Q: What does SG4 give for Ga1 Ge2 Sb1 (I$\bar{4}$2d)?
A: The V/N is 25.7 Å3/atom.

Q: What does rVV10 give for a sheet of Ga5 In1 S4 Se2 (Cm) (number of layers: 2) (remark: doubtful)?
A: The ionization potential is 6.10 eV.

Task: estimate the r2SCAN+rVV10 result for a (100)-oriented surface of As1 Ca1 Ni2 Si1 (I4mm) (d$_{slab}$ = 7.9 Å).
Answer: vacuum work function 4.20 eV

Q: What does r2SCAN give for Al1 In2 Zr1 (I4/mmm)?
A: The lattice constant a is 4.139 angstrom and the lattice parameter c is 9.634 angstrom.

Q: What does HSE06 give for Mg substituting for Ti (10-fold site) in Ti3Cu4 (I4/mmm) (1 in 15)?
A: The density of states N(E) averaged over approximately E$_{F}$ ± 0.4 eV is 0.336 states/eV per atom, the electron spin polarization in an energy window around E$_{F}$ is -2.52 %, the total magnetization of the cell is 1.106 μ_B and the maximum site-projected spin moment is 0.333 μ_B.

Q: What does PBEsol give for Ag4 Cu1 Pt1 (C2/m)?
A: The V/N is 15.5 Å3/atom.

Q: What does r2SCAN give for a (101)-oriented surface of Ca1 Ru4 Y5 (P4/mmm) (d$_{slab}$ = 10.0 Å)?
A: The density of states N(E) averaged over approximately E$_{F}$ ± 0.2 eV is 0.870 states/eV per atom.

Q: What does PBEsol give for Mg-site Sn (Sn$_{\mathrm{Mg}}$) in Ga2 Mg1 Zn3 (Immm) (sublattice concentration 1/6)?
A: The substitution energy is 0.93 eV.